1. KInMoWO8 [P3m1]: rMS-RPBEl enthalpy of mixing ΔH<sub>mix</sub> from the P-3m1 end members KInMo<sub>2</sub>O<sub>8</sub> and KInW<sub>2</sub>O<sub>8</sub> 0.040 meV/atom